DFT results

Mo₂NiO₆ [Pbcn] by r2SCAN+U → volumetric mass density 5.86 g/cm³, formation energy ΔEcp relative to the most competing phases 28 meV atom⁻¹
KLaGe [Pnma] by r²SCAN → volumetric mass density 4.08 g/cm³, formation energy ΔEcp relative to the most competing phases 123 meV atom⁻¹, E_coh 3.39 eV per atom
LaSc2NbS6 [C2/m] by r2SCAN+rVV10 → theoretical bandgap 0.00 eV
CoGaGeO₅ [P4/nmm] by r2SCAN+U (remark: the magnetic order is undecided) → maximum atomic magnetic moment μ_max 2.80 μB, spontaneous magnetization 0.00 T
InSbSi₂ [Pc] by r2SCAN+rVV10 → volumetric mass density 4.42 g/cm³, formation energy ΔEcp relative to the most competing phases 43 meV atom⁻¹, E_coh 3.83 eV per atom
IrO₄Si [P2₁] by r²SCAN → magnetization M 0.00 μB/atom
Ti4Mn6AlGe [Amm2] by PBEsol+DMFT at 600 K with a fixed double counting → smaller of the magnetic-ion shares of the valence and conduction band edge states in DMFT, taken as 0 when no gap exists or a wide band sets it 0.00 %
BaCaGe₂O₆ [P1̄], NM calculation by r²SCAN → volumetric mass density 4.56 g/cm³, E_coh 5.37 eV per atom
AuO₂PSr₃ [Pbcm] by r²SCAN → average volume per atom 22.5 Å³ per atom
Al₂C₃MgSi [Pnma] by the RPA on formation and cohesion (on r2SCAN's orbitals) → RPA energy of formation ΔEf -0.24 eV per atom, RPA atomization energy per atom 5.04 eV per atom
CrO₃V [Ibca] by r2SCAN+U (remark: the magnetic order is undecided) → maximum atomic magnetic moment μ_max 2.46 μB, spontaneous magnetization 0.69 T, magnetic energy difference ΔE = E_other − EFM (lowest-energy other order) -1 meV per magnetic atom
BrHfI₂ [C2/m] by r²SCAN → K0 13 GPa
Zr2Co3Al [R-3m] by r²SCAN → maximum atomic magnetic moment μ_max 1.54 μB, spontaneous magnetization 0.00 T, Fermi-level spin polarization magnitude 0.00 %, magnetic energy difference ΔE = E_other − EFM (lowest-energy other order) -5 meV per magnetic atom
GaMn₃ [Pm3̄m] by LDA, by a search for non-collinear orders → total magnetization from a noncollinear calculation 0.00 μB per formula unit
CrO₆Rh₃ [R3] by r2SCAN+U → theoretical minimum direct band gap 1.40 eV
SrFe4Si2P2 [P4/mmm] by r²SCAN → maximum atomic magnetic moment μ_max 2.61 μB, spontaneous magnetization 0.00 T, Fermi-level spin polarization magnitude 0.00 %, magnetic energy difference ΔE = E_other − EFM (lowest-energy other order) -132 meV per magnetic atom
Cr₂S₅Sn₂ [Pbcm] by r2SCAN+rVV10 → E_form -0.80 eV per atom
BCo₂Ni₄ [P4/mbm] by r²SCAN → volumetric mass density 8.71 g/cm³, formation energy ΔEcp relative to the most competing phases 67 meV atom⁻¹, E_coh 4.97 eV per atom, DOS at EF 0.64 per eV per atom
O₁₇P₈ [P2₁/m] by r2SCAN+rVV10 → average volume per atom 12.2 Å³ per atom
Ga₂MgO₂ [C2/m] by r²SCAN → volumetric mass density 4.08 g/cm³, formation energy ΔEcp relative to the most competing phases 348 meV atom⁻¹, E_coh 4.18 eV per atom, DOS at EF 0.12 per eV per atom
Co₄Fe₃Ga [Im3̄m], double counting: fixed, bands: pbesol, kelvin: 600 by PBEsol+DMFT at 600 K with a fixed double counting → smaller of the magnetic-ion shares of the valence and conduction band edge states in DMFT, taken as 0 when no gap exists or a wide band sets it 0.00 %, average long-lived magnetic moment of the Fe atoms from DMFT 2.47 μB
C₄CoTi₃ [Cmmm], double counting: fixed, bands: pbesol, kelvin: 600 by PBEsol+DMFT at 600 K with a fixed double counting, paramagnetic → paramagnetic DMFT band gap 0.0 eV, DMFT quasiparticle mass enhancement m*/mb 1.16, Sommerfeld coefficient γ per formula unit from DMFT 8.6 mJ/(mol K²), largest long-lived local moment along one axis in paramagnetic DMFT 0.15 μB, highest DMFT-calculated instantaneous local moment along the quantization axis 1.49 μB
CuAu-ordered CGSe, (113) slab by r²SCAN → surface energy σ 0.48 J/m²
C₂O₆RbSc [C2/c] by r²SCAN → magnetization M 0.00 μB/atom
K₃Rh₂ [P3] by r²SCAN → E_form 0.04 eV per atom
LaYTiO5 [P21/c] by r²SCAN → magnetization M 0.00 μB/atom
Mn₂SeTe₂ [P6₃/mmc] by HSE06+D3 → theoretical bandgap 0.00 eV
CrN₃Ta₅ [Cm] by r²SCAN → maximum atomic magnetic moment μ_max 2.07 μB, spontaneous magnetization 0.00 T, Fermi-level spin polarization magnitude 0.00 %, magnetic energy difference ΔE = E_other − EFM (lowest-energy other order) -16 meV per magnetic atom
GeMg₃O₅ [C2/m] by r²SCAN → E_form -2.61 eV per atom
Rb3K(BF4)4 [P21/m] by r²SCAN → magnetization M 0.00 μB/atom
Cu₃Mg₂NaO₁₂Ru₂ [Pn3̄] by r2SCAN+U → magnetic energy difference ΔE = E_other − EFM (lowest-energy other order) -64 meV per magnetic atom
CaMn2As2 [I4/mmm] by HSE → theoretical minimum direct band gap 1.30 eV